First-principles data

Al diffusion along the coincidence interface of Cu(111) with two sheets of 2H-MoS2 (19:12 coincidence cell, rotation angle 6.6°, MoS₂ strained by -0.2% and -0.2%) was studied in RPBE+D4 (remark: the same calculation in r2SCAN missed its lab check; an idealized interface), where its migration barrier of the pair of substitutional Al and a vacancy on Cu sites (along [-101]) equals 1.23 eV and its migration barrier of the pair of substitutional Al and a vacancy on Cu sites (along [1-21]) equals 1.23 eV.
Within r2SCAN on r2SCAN+rVV10 geometries, intact adsorbed Sn(NMe2)4 on Cu(111) (clean surface) (coverage 0.67 × 10¹⁴ cm⁻²) (remark: partly dissociated, with a bond stretched by over 18%; at best metastable, as a reacted form is lower) is found to have a work function with the adsorbate of 4.23 eV.
The recoil ejection of AlCl2 from the surface of clean Al(110) surface after addition of 8.9 Cl/nm² (AlCl₂ with 2 Al-Cl bonds to the surface given a translational kick straight out along the normal, its Al starting 1.66 Å under the highest atom, in a 0.90 nm² cell at 0 K) was studied in PBEsol on r2SCAN geometries (remark: the same calculation in r2SCAN missed its lab check on differences between elements' cohesive energies), where its frozen-atom removal energy (to take neutral AlCl2 far away with every atom frozen) equals 3.79 eV.
The reaction O-H* + O-Cu(acac)* → (O)2Cu* + Hacac (later ligand exchange; following O-H* + Cu(acac)2 → O-Cu(acac)* + Hacac; the grafted Cu is bonded to one O and one OH of the surface) on amorphous SiO₂ with 4.1 OH groups per square nanometer (surface cell area 1.45 nm²) was studied in RPBE//r2SCAN+rVV10 (remark: not checked against measurements; may be largely strain; one patch of a glass that a learned potential made), where its reaction energy (to the separated products) equals 1.11 eV, its reaction energy (to the adsorbed products, before desorption) equals 0.79 eV and its desorption energy of the gaseous product equals 0.32 eV.
Within rev-vdW-DF2, Ru(101̄1) with one Ru atom 2.3 Å below the surface replaced by P (remark: this method missed its lab check on pure metals) is found to have a substitution energy (P taken from gaseous PH3 minus 3/2 H2, Ru returned to solid Ru) of 0.25 eV and a segregation energy (from the like site 4.4 Å deep, negative if this site is favored) of 0.05 eV.
InN (P63mc) with Ge on 6.25% of the In sites (2.0×10²¹ cm⁻³) (periodic array of neutral dopants, at the undoped r2SCAN lattice, no spin-orbit coupling) was studied in LAK on r2SCAN geometries (remark: the same calculation in HSE06 missed its lab check), where its computed change in the band gap (undoped host with as many electrons in jellium) equals -0.041 eV, its rise of the absorption edge (undoped host with as many electrons in jellium) equals 2.250 eV, its optical effective mass (undoped host with as many electrons in jellium) equals 0.556 m_e and its unscreened plasma energy (undoped host with as many electrons in jellium) equals 2.23 eV.
Within DFT-r2SCAN, cubic zinc-blende AlN with 4.17% of the cations substituted by Be and 4.17% by Si (fully relaxed, single Al₄₄Be₂Si₂N₄₈ SQS) (remark: not checked against measurements) is found to have a lattice constant a of 4.348 Å.
An As(Ga) center in ordered Ga₀.₅Al₀.₅Sb (P4̄m2) (ordered alloy, at the chemical-potential limit that minimizes the defect formation energy, μ_As = -0.74 eV and μ_Ga = -0.41 eV referenced to the elements) was studied in r2SCAN+rVV10 with HSE06 band edges (remark: not checked against measurements), where its formation energy with Fermi level at valence band top (charge +2) equals 1.36 eV, its formation energy with Fermi level at valence band top (charge +1) equals 1.49 eV, its formation energy with Fermi level at valence band top (charge 0) equals 2.00 eV, its formation energy with Fermi level at valence band top (charge -1) equals 3.50 eV, its formation energy with Fermi level at valence band top (charge -2) equals 5.10 eV and its formation energy with Fermi level in mid gap equals 2.00 eV.
A Hg(Zr) center in baddeleyite (zirconia) (charge -1, spin 1/2, about C1 symmetry, nucleus: O with 3 Zr at 2.05 to 2.16 Å, 2.68 Å from the atom with the most spin) was studied in DFT-HSE06 (remark: this charge is never the stable one), where its principal ¹⁷O hyperfine value (smallest in size) equals 0.36 MHz, its principal ¹⁷O hyperfine value (middle in size) equals 0.59 MHz, its principal ¹⁷O hyperfine value (largest in size) equals -12.4 MHz and its core-polarization part of the isotropic ¹⁷O hyperfine coupling equals 3.59 MHz.
Within DFT-r2SCAN, an excess chlorine atom in a-Mo₂C (no ZPVE, mean of per-cell values) (remark: not checked against measurements; a site's energy may be too low, if the glass itself settled; a most stable site has a host atom moved to another place, and a lower one may have been missed; the glass itself settled at a site, which makes this unsure; a learned potential made the glass) is found to have a solution energy at the most stable site (per atom, from Cl2 gas) of 0.80 eV.
An O atom (bonded to 3 Ga; 3.30 Å from the defect) at an O vacancy holding two H (charge 0; as two H on metals; the missing O was bonded to 3 Ga; nearest metals Ga at 2.0 Å, Ga at 2.1 Å, Ga at 2.5 Å, Ga at 3.4 Å and In at 3.5 Å) in In-Ga-O in the amorphous phase (In:Ga at. ratio 1:5) was studied in DFT-r2SCAN (remark: not checked against measurements; a learned potential made the glass; with the core hole its sign may differ), where its initial-state O 1s binding-energy shift (relative to its element's mean in the defect-free film) equals 0.54 eV and its initial-state O 1s binding-energy shift (relative to the same atom without the defect) equals -0.09 eV.
the aqueous-phase ligand substitution [Ca(H₂O)₉]²⁺ + Br⁻ → [CaBr(H₂O)₆]⁺ + 3 H₂O was studied in ωB97M-V/C-PCM//B3LYP-D4 with no outer waters (remark: the same calculation in ωB97M-V/SMD missed its lab check), where its log10 of the binding constant at 25 °C equals 3.1.
Within PBEsol ΔSCF on r2SCAN+rVV10 geometries, a C atom (bonded to 3 H and Al; C-Al 1.96 Å) of intact adsorbed AlMe2Cl on β-Si₃N₄(101̄0) slab terminated by 4.5 NH₂ and 4.5 NH per square nanometer of surface (coverage 0.76 × 10¹⁴ cm⁻²) (remark: its lab check passed, but had no case like this) is found to have a core-level C 1s binding energy (from the vacuum level of the adsorbate-free surface, calibrated to one measured line) of 287.76 eV.
Within DD-PBE0 on HSE06 geometries, a Sr(Hf) center in baddeleyite-type hafnium oxide (charge -1, spin 1/2, about C1 symmetry, nucleus: Hf with 7 O at 2.04 to 2.23 Å, 6.77 Å from the atom with the most spin) (remark: this charge is never the stable one) is found to have a net spin on the atom (in its Voronoi cell) of 0.000 electrons.
Within DFT-HSE06, an O atom (bonded to 3 Si at 1.75 to 1.80 Å; 4.4 Å from the defect's centre; 2.8 Å into the amorphous SiO2 from the interface) at an O vacancy (charge +2; 5.4 Å into the amorphous SiO2 from the interface) in a stack of heterostructure of SiO₂ on 4H-SiC with (11̄00) substrate orientation (remark: one small model of the interface) is found to have an intrinsic-atomic-orbital (IAO) charge of O (ground state) of -0.83 e.
the Ti–O cleavage reaction TiF₃–OSi(OH)₃ + HF + H₃O⁺ in water (titanium silicate cluster model) (3 more waters included explicitly, 1 mol dm⁻³ etchant with its components already associated, metal first takes up the new ligand) was studied in ωB97M-V/SMD//B3LYP-D4 (remark: this method missed its lab check; the change with temperature is unreliable; the metal has fewer neighbors than in many solids, so may react far more easily than its film; the metal may hold too few waters; ωB97M-V's barriers on metals are below measured ones; forms with a further bridge, which can be much lower, were left out), where its Gibbs energy barrier at 80 °C (largest rise from the reactants or any minimum reached first) equals 37.1 kJ/mol and its log10 of the Eyring rate per bond in s⁻¹ (80 °C, 1 mol/L of preassociated etchant) equals 7.4.
the gas-phase dissociative ionization e⁻ + TeMe(NEt2) → Te(NEt2)⁺ + CH3 + 2 e⁻ was studied in ωB97M-V//ωB97X-D3(BJ) (remark: not checked against measurements; a ground state's spin is unsure; spin-contaminated), where its thermochemical threshold energy at 0 K equals 9.39 eV.
Ir diffusion via vacancies in tantalum carbide (Fm3̄m) (substitutional on the Ta site, paired with V_Ta) was studied in optB86b-vdW on r2SCAN geometries (remark: not checked against measurements; activation energies built on it missed their lab check), where its migration barrier (in all three dimensions) equals 4.75 eV and its top of the highest hop in which the guest moves (above the lowest guest-vacancy pair) equals 2.40 eV.
Within DFT-r2SCAN, an O atom (bonded to 2 In and 1 Ga; 3.96 Å from the defect) at interstitial H (charge -1; as a hydroxyl; nearest metals Zn at 2.5 Å, Zn at 2.6 Å, Ga at 2.7 Å, In at 2.9 Å and Zn at 3.0 Å) in a-InGaZnO (In:Ga:Zn = 1:1:2) (remark: not checked against measurements; a learned potential made the glass; metals trap two of the electrons, and in HSE06 such forms are almost never as stable as charge +1; includes a lasting rearrangement of the glass; without the cell's charged background, about 0.2 eV higher per unit of positive charge; with the core hole its sign may differ) is found to have an initial-state O 1s binding-energy shift (relative to its element's mean in the defect-free film) of -0.11 eV and an initial-state O 1s binding-energy shift (relative to the same atom without the defect) of 0.05 eV.
Within ωB97M-V/SMD//B3LYP-D4 with no outer waters, aqueous [CrO3(C2H4O2)] (tetrahedral, singlet, ligand bound by 1 carboxyl O, protonated at carboxyl O; ligand, in any protonation state: acetate) is found to have an intrinsic atomic orbital charge on Cr of 1.43 e, an intrinsic atomic orbital charge on the acetate ligand of 0.29 e, a mean intrinsic atomic orbital charge per oxo ligand of -0.57 e and an intrinsic atomic orbital charge on the most positive H of 0.424 e.
Within r2SCAN with half a core hole, an O atom (of a hydroxyl; neighbours Ga at 1.92 Å (which has 4 O), Zn at 2.17 Å (4 O), In at 2.19 Å (6 O); H at 0.989 Å; 0.99 Å from the defect) at interstitial H (charge +1; as a hydroxyl; nearest metals Ga at 2.4 Å, Zn at 2.6 Å, Ga at 2.6 Å, In at 2.7 Å and In at 2.7 Å) in amorphous InGaZnO4 (cooled at 270 K/ps) (1 eV broadening, energy scale calibrated to ZnO's measured peak) (remark: such values missed their lab check; a learned potential made the glass) is found to have an onset of the O K-edge absorption (where the cross-section reaches 0.25 Mb) of 534.09 eV, a centroid of the O K-edge absorption (over 528 to 548 eV) of 540.62 eV, a peak energy of the O K-edge absorption (1st of 3 peaks) of 536.8 eV, a peak energy of the O K-edge absorption (2nd of 3 peaks) of 540.7 eV and a peak energy of the O K-edge absorption (3rd of 3 peaks) of 545.6 eV.
an As vacancy near the pseudomorphic In₀.₅Ga₀.₅As/InP(001) interface (distance into In₀.₅Ga₀.₅As from interface 1: 3.7 Å, first coordination shell of 2 Ga and 2 In) was studied in DFT-HSE06 (remark: one site in one model; one charge is only metastable; the defect moves or rebonds away from this site; not converged with the cell's size; this method missed its lab check; includes rebonding), where its vertical level above valence band of In0.5Ga0.5As (charge -2 to -3) equals 1.21 eV, its relaxation energy after the vertical transition (charge -2 to -3) equals 0.27 eV, its vertical level above valence band of In0.5Ga0.5As (charge -3 to -2) equals 0.71 eV, its relaxation energy after the vertical transition (charge -3 to -2) equals 0.23 eV and its mass-weighted displacement ΔQ between the charge states (-2/-3) equals 5.8 amu^½ Å.
Within DFT-r2SCAN, cobalt disilicide (Fm3̄m) (fluorite phase, (111)[112̄] shear deformation with the remaining strain components free to relax) (remark: past the first instability in r2SCAN) is found to have a true shear stress (at 21% shear strain) of 17.2 GPa, a true shear stress (at 24.5% shear strain) of 19.1 GPa, a true shear stress (at 28% shear strain) of 20.1 GPa, a true shear stress (at 31.5% shear strain) of 20.5 GPa, a true shear stress (at 33.2% shear strain) of 20.3 GPa and a true shear stress (at 35% shear strain) of 19.8 GPa.
Within LAK on r2SCAN geometries, an O atom (bonded to 1 In, 1 Ga and 2 Zn; 3.84 Å from the defect) at interstitial H (charge +1; as a hydroxyl; nearest metals Ga at 2.5 Å, Ga at 2.5 Å, Zn at 2.9 Å, In at 3.0 Å and In at 3.9 Å) in a-InGaZnO (In:Ga:Zn = 1:2:1) (remark: such values missed their lab check; a learned potential made the glass; the sign means little, as η is near 1) is found to have a quadrupole coupling C_Q of ¹⁷O of -3.33 MHz.